- non-crystalline Ga-Zn oxide of metal composition Ga:Zn = 1:5, Zn atom (bonded to 4 O; 3.27 Å from the defect) at interstitial H (charge -1; as H on metal; nearest metals Zn at 1.7 Å, Zn at 1.8 Å, Zn at 2.8 Å, Zn at 3.3 Å and Zn at 3.4 Å): r2SCAN meta-GGA (remark: such values missed their lab check; a learned potential made the glass; usually not the lowest form at this charge) C_Q(⁶⁷Zn) 19.4 MHz, quadrupolar asymmetry 0.74
- non-crystalline Ga-Zn oxide of metal composition Ga:Zn = 5:1, Zn atom (bonded to 4 O at 1.89 to 2.08 Å), quenched structure 8, no defects: r2SCAN meta-GGA (remark: such values missed their lab check; a learned potential made the glass) C_Q(⁶⁷Zn) -26.3 MHz, quadrupolar asymmetry 0.60
- amorphous mixed oxide of indium, gallium and zinc in the atomic proportions 5:1:6, Zn atom (bonded to 5 O; to 6 O without the defect; 2.96 Å from the defect) at an O vacancy with one H 3.3 Å away (charge -1; as H on metal; the missing O was bonded to 2 In and 2 Zn; the metals nearest to the vacant site are In at 1.6 Å, Zn at 1.8 Å, Zn at 2.0 Å, Zn at 2.3 Å and Zn at 3.6 Å): HSE06 on r2SCAN geometries (remark: such values missed their lab check; a learned potential made the glass; it may ionize in a larger cell; metals trap two of the electrons, and in HSE06 such forms are almost never as stable as charge +1) C_Q(⁶⁷Zn) 23.7 MHz
- non-crystalline Ga-Zn oxide of metal composition Ga:Zn = 1:1, Zn atom (bonded to 4 O; 2.60 Å from the defect) at interstitial H (charge +1; as a hydroxyl; nearest metals Ga at 2.4 Å, Zn at 2.6 Å, Zn at 2.9 Å, Ga at 3.2 Å and Zn at 3.2 Å): LAK on r2SCAN geometries (remark: such values missed their lab check; a learned potential made the glass; includes a lasting rearrangement of the glass) C_Q(⁶⁷Zn) 31.4 MHz
- amorphous mixed oxide of indium, gallium and zinc in the atomic proportions 5:1:3, Zn atom (bonded to 4 O; 3.36 Å from the defect) at interstitial H (charge -1; as H on metal; nearest metals In at 1.8 Å, In at 2.0 Å, Zn at 2.5 Å, Zn at 2.7 Å and In at 2.9 Å): LAK on r2SCAN geometries (remark: such values missed their lab check; a learned potential made the glass; usually not the lowest form at this charge) C_Q(⁶⁷Zn) -21.8 MHz
- non-crystalline In-Zn oxide of metal composition In:Zn = 1:2, Zn atom (bonded to 4 O; 4.00 Å from the defect) at interstitial H (charge -1; as a hydroxyl; nearest metals Zn at 2.2 Å, Zn at 2.5 Å, Zn at 2.6 Å, In at 2.8 Å and In at 2.9 Å): LAK on r2SCAN geometries (remark: such values missed their lab check; a learned potential made the glass; it may ionize in a larger cell; metals trap two of the electrons, and in HSE06 such forms are almost never as stable as charge +1; the sign means little, as η is near 1) C_Q(⁶⁷Zn) 19.9 MHz
- non-crystalline Ga-Zn oxide of metal composition Ga:Zn = 1:2, Zn atom (bonded to 4 O at 1.90 to 2.02 Å), quenched structure 4, no defects: HSE06 on r2SCAN geometries (remark: such values missed their lab check; a learned potential made the glass) C_Q(⁶⁷Zn) 28.6 MHz
- non-crystalline In-Zn oxide of metal composition In:Zn = 2:1, Zn atom (bonded to 4 O; to 5 O without the defect; 2.45 Å from the defect) at interstitial H (charge -1; as H on metal; nearest metals Zn at 1.7 Å, In at 2.0 Å, Zn at 2.5 Å, In at 3.1 Å and In at 3.3 Å): HSE06 on r2SCAN geometries (remark: such values missed their lab check; a learned potential made the glass; usually not the lowest form at this charge; includes a lasting rearrangement of the glass) C_Q(⁶⁷Zn) -34.6 MHz